DFT-LDA run on Hf2TiGeO8 in C222 finished: cell volume per atom = 12 Å3/atom
DFT (PBEsol) run on Al3AsSb2 in P-4m2 finished: formation energy from the elements = -0.2 eV per atom
PET-OMat-S+D3(BJ) (machine-learned potential) run on SnGeSSe3 in P3m1 finished: formation energy from the elements = -0.3 eV per atom
MS-B86bl run on VHfS4 in P-6m2 finished: DOS within ~0.2 eV of E_F = 0.124 states/eV per atom, spin polarisation of the electronic states near the Fermi level = 56.25 %, max. atomic spin moment m_s = 1.121 μ_B
r2SCAN meta-GGA run on Sc3TiIn4 in I4/mmm finished: volumetric mass density = 6.192 g cm⁻³, mean nearest-neighbour (NN) spacing = 3.119 Å, cell length a = 6.259 Å, cell parameter along the c axis = 8.791 Å, average Ti-site bond length (12 nearest neighbors) = 3.122 Å
r²SCAN0 run on mercuric oxide in Pmmn finished: calculated electronic band gap = 2.4 eV; vs experimental value: HgO (Pnma): band gap 2.2 eV
HSE06 hybrid DFT run on Mg5SSe4 in I4/mmm, (001) in-plane biaxial strain of -0.75% finished: calculated lowest direct bandgap = 3.083 eV
HSE06 hybrid DFT run on ZrNiCuIn in F-43m finished: DOS within ~0.2 eV of E_F = 0.289 states/eV per atom, average Fermi velocity = 5.348 10⁵ m/s, G_H = 60.76 GPa, polycrystalline Young's modulus (Hill) = 158.8 GPa, c11 = 189.6 GPa, c12 = 111.0 GPa